Simulation summary

Formula	Symmetry	System	Theory	Result	experimental value
Mn₂FeCoNi₁₂	Pmmm, #47	-	GGA-PBEsol	mass density 9.024 g/cm3; average nearest-neighbor distance 2.450 Å; lattice parameter along the a axis 3.492 Å; unit cell dimension b 6.987 Å; unit-cell edge length c 7.006 Å; mean distance d_avg of the 12 nearest atoms from the Co site 2.450 Å	-
titanium monoarsenide	P6₃/mmc, #194	initial space group P63/mmc	PET-OMat-S (machine-learned potential)	Hill shear modulus 68.46 GPa; Hill Young's modulus EH 172.0 GPa; second-order elastic constant C11 176.6 GPa; second-order elastic constant C12 74.34 GPa; second-order elastic constant C13 91.93 GPa; second-order elastic constant C33 192.2 GPa	-
BaPbHfZrO₆	Pmmm, #47	ε_[010] = -1%, uniaxial	r²SCAN	maximum first-shell bond length around lead 2.959 Å; average transverse strain 0.278 %	-
chromic oxide	R3̄c, #167	-	BLYP	net spin moment 0.00 μB/atom	-
cubic barium metastannate	Pm3̄m, #221	-	GGA-PBE	Hill shear modulus 88.48 GPa; Hill Young's modulus EH 217.6 GPa; second-order elastic constant C11 249.9 GPa; second-order elastic constant C12 76.05 GPa; second-order elastic constant C44 89.55 GPa	shear modulus = 99.9 GPa (ceramic, 298 K, 95% dense), Young's modulus = 244 GPa (cubic, ceramic)
α-PbO2-type titanium(IV) oxide	-	-1.2% (010) biaxial strain	GGA-PBEsol	E_strain 3.547 meV/atom; mean in-plane normal stress in the tension-positive convention -4.359 GPa	-
InBN₂	P4̄m2, #115	ε_[110] = +0.5%, uniaxial	GGA-PBE	V/N 10.2 Å³/atom	-
CaFCl	P4/nmm	+1.5% biaxial strain in the (001) plane, other dimensions held	optB88-vdW	calculated energy band gap 5.82 eV	-